First-principles data

Formula; Space group; System; Theory; Remark; Result
(001)-oriented SrTiO3/BaZrO3 perovskite superlattice; -; 1 and 1 cation planes in turn, stress-free, space group Pc, pseudocubic axes a ≤ b; r2SCAN+rVV10; "this method missed its lab check; the cell is polar, so this may be a frozen ferroelectric's response; omits the quantum motion that keeps real SrTiO3 non-polar"; "soft-mode frequency along a 131 cm-1; soft-mode frequency along b 131 cm-1; soft-mode frequency along c 156 cm-1; soft-mode share of the ionic permittivity along a 0.08; soft-mode share of the ionic permittivity along b 0.08; soft-mode share of the ionic permittivity along c 0.13"
dissociative ionization of gaseous CrO2F2 into CrO2F + F⁺ + 2 e⁻ by electron impact; -; -; CCSD(T)//ωB97X-D3(BJ); "not checked against measurements; some of this molecule's thresholds have a large triples correction; spin-contaminated"; thermochemical threshold energy at 0 K 22.08 eV
F on N's site in free-standing monolayer h-BN; -; -; HSE06 hybrid DFT; such values missed their lab check; "transition level above valence band (+2/+1) -0.05 eV; transition level relative to the vacuum level (+2/+1) -6.61 eV; transition level above valence band (+1/0) -0.03 eV; transition level relative to the vacuum level (+1/0) -6.60 eV; transition level above valence band (0/-1) 5.47 eV; transition level relative to the vacuum level (0/-1) -1.10 eV"
C2H6 on an initially clean (10-10) surface of GaN; -; molecularly adsorbed at 1.01 per nm²; r2SCAN+rVV10; -; "shortest nonbonded distance from adsorbate H to surface Ga 2.25 Å; largest change in C-H bond length on adsorption 0.014 Å; largest change in C-C bond length on adsorption 0.001 Å"
Mo; Im-3m; interstitial O diffusion, p(O2) = 1 bar, dilute-solution approximation, compound formation neglected; r2SCAN + harmonic transition-state theory; "this method missed its lab check on diffusivities; in at least one functional the barrier is too small to resolve; rough, as the barrier is comparable to kT"; log10 of the permeability in atoms/(m s) (800 °C) 18.5
a single Ir adatom on Si(100)-(2×1), with one OH and one H on each dimer, and every OH on the same side of the row; -; including any reaction with the surface; r2SCAN+rVV10; "this method missed its lab check; an atom lies within the surface; it reacts with the surface, and a lower structure may well be missing"; binding energy against the free atom (positive if bound) 6.16 eV
bare, unpassivated (101) surface of the anatase polymorph of TiO2; -; "surface Ti atom (bonded to 5 O; 0.9 Å below the surface's top heavy atom; one of 6 alike)"; HSE06 ΔSCF on r2SCAN+rVV10 geometries; "its calibration, in a metal, may not carry over; less sure for a transition metal in a compound"; core-level Ti 2p3/2 binding energy (from the vacuum level, calibrated to one measured line) 463.49 eV
thermal ALD of CoSi2 on Si-terminated CoSi2(111) from Co(acac)2, then Si3H8; -; doses: 10 Pa for 2 s then 100 Pa for 10 s, with 5 s purges, acac: acetylacetonate; a mean-field microkinetic model on rev-vdW-DF2 (worse than guessing on published processes); "this model missed its lab check; growth from the precursor alone may be false; the model has no sink for the precursor's carbon, so any that stays limits growth; saturation is unsure, as dense layers rebuild the surface; no growth of CoSi2, with solid SiO2 favoured; that may be false, as this functional puts deposition too far uphill"; "net Co growth per cycle (400 °C) 0.015 atoms/nm²; net Si growth per cycle (400 °C) 0.031 atoms/nm²"
surface decomposition of MoOI2* to MoI2* + O* on the Si termination of Mo3Si(110); -; -; RPBE//rev-vdW-DF2; the saddle has no imaginary mode on a rigid slab; activation barrier from the adsorbed reactant 0.84 eV
the reaction SiN(C(CH3)(NCH3))(CH3)* → Me-amd* + Si* on NiSi(111); -; Me-amd: N,N'-dimethylacetamidinate; non-spin-polarized r2SCAN+rVV10//rev-vdW-DF2 in VASP; "the same calculation in rev-vdW-DF2 missed its lab check; these minima needn't be the lowest"; "forward barrier from the local minimum just before the transition state 0.390 eV; reverse barrier from the local minimum just after the transition state 0.499 eV"
clean C54-TiSi2(001) surface; -; tetraisopropoxohafnium adsorbed, 1.57 nm² supercell; r2SCAN+rVV10; "not checked against measurements; includes a rearrangement of the surface; the slab has a lower form"; molecular adsorption energy (negative if bound) -4.17 eV
(001)-oriented TiO2/ZrO2 superlattice in the rutile structure; -; 7 and 1 cation planes in turn, stress-free, space group Pmna, the ideal rutile cell's axes a ≤ b; PBEsol on r2SCAN+rVV10 geometries; not checked against measurements; "mean Born effective charge of O along a -3.00 e; mean Born effective charge of O along b -3.00 e; mean Born effective charge of O along c -3.66 e"
bare Ru(0001) surface; -; ordered monolayer of the phosphonic acid C12H11O3P (R-PO(OH)2 → RPO3H* + ½ H2, R = biphenyl-4-yl); BEEF-vdW on rev-vdW-DF2 geometries; this kind of calculation missed its lab check; packing density with the lowest energy per molecule (out of 3.17, 3.97 and 4.54) 3.17 molecules/nm²
underdense amorphous InGaZnO4 of density 4.75 g/cm³; -; "O atom (bonded to 2 In and 1 Ga; 2.95 Å from the defect) at interstitial H (charge -1; as a hydroxyl; nearest metals Zn at 2.4 Å, In at 2.7 Å, In at 2.8 Å, Zn at 2.9 Å and In at 2.9 Å)"; r2SCAN meta-GGA; "such values missed their lab check; a learned potential made the glass; metals trap two of the electrons, and in HSE06 such forms are almost never as stable as charge +1; includes a lasting rearrangement of the glass"; "quadrupole coupling C_Q of ¹⁷O 5.19 MHz; field-gradient asymmetry η 0.77"
gaseous CoOI⁻; -; quartet, anion of: iodooxocobalt; ωB97X-D3(BJ); -; zero-point energy 0.081 eV
SiH⁺ + SiH3O + 2e⁻ channel in electron ionization of gas-phase SiH(OSiH3); -; -; CCSD(T)//ωB97X-D3(BJ); not checked against measurements; thermochemical threshold energy at 0 K 13.25 eV
gaseous WO2Cl; -; -; ωB97X-D3(BJ); -; dipole moment 2.35 D
AlSb; F-43m; shifted antiphase boundary on (110), after sliding sideways from the ideal structure, repeated every 31 Å; r2SCAN meta-GGA; not checked against measurements; "theoretical band gap narrowing 0.306 eV; valence band edge relative to the perfect crystal's 0.190 eV; conduction band edge relative to the perfect crystal's -0.116 eV"
AlN with 16.7% cation-site La doping in the layered-hexagonal (h-BN-type) phase, layers held planar; -; fully relaxed Al40La8N48 supercell, one special quasi-random structure; DFT-LDA; the same calculation in HSE06 missed its lab check; theoretical band gap (counting any defect levels) 1.85 eV
clean (100) surface of TiN; -; "reaction [C5H7O2]* + Hf(NMe2)4 → NMe2* + [C5H7O2]Hf(NMe2)3* (Hf(NMe2)4 = tetrakis(dimethylamido)hafnium) at a full inhibitor layer of acetylacetone (enol) (bound by Hacac → C5H7O2* + ½ H2; 3.4 per nm²), less one molecule per cell,, 1.78 nm² supercell, gas pressure 10 Pa"; transition-state theory on r2SCAN+rVV10; "not checked against measurements; with estimated vibrations"; "Arrhenius activation energy of the reaction from the adsorbed state (250 °C) 1.31 eV; log10 of the prefactor of the reaction from the adsorbed state in s⁻¹ (250 °C) 7.8; log10 of the rate constant of the reaction from the adsorbed state in s⁻¹ (250 °C) -4.8; log10 of the forward rate per site in s⁻¹, ignoring the reverse reaction (250 °C) -13.2"
gas-phase electron-impact dissociative ionization e + ZrHCl3 → ZrHCl2⁺ + Cl + 2e; -; -; CCSD(T)//ωB97X-D3(BJ); not checked against measurements; thermochemical threshold energy at 0 K 12.75 eV
isolated system of one neutral nitrogen atom and one neutral ruthenium atom; -; lowest electronic state found, head-on collision, vs. center-of-mass energy; scalar-relativistic MP2; not checked against measurements; "distance of closest approach (at 1 eV) 1.225 Å; distance of closest approach (at 3 eV) 1.193 Å; distance of closest approach (at 10 eV) 1.112 Å; distance of closest approach (at 30 eV) 0.984 Å; distance of closest approach (at 100 eV) 0.803 Å; distance of closest approach (at 300 eV) 0.627 Å"
gas-phase dissociative electron attachment e⁻ + Ru(allyl)Br(CO)3 → RuBr(CO)3 + allyl⁻; -; -; B2GP-PLYP-D3(BJ)//ωB97X-D3(BJ); not checked against measurements; thermochemical threshold energy at 0 K 2.42 eV
cluster of 2 Mo atoms on the bare TaC(100) surface; -; lowest-energy structure found, unreacted with the surface; r2SCAN+rVV10; this method missed its lab check; "binding energy per atom against isolated adatoms (positive if bound) 0.89 eV; energy to detach one atom as an isolated adatom 1.79 eV; energy per atom relative to the bulk metal 2.09 eV; binding energy per atom against free atoms (positive if bound) 3.90 eV"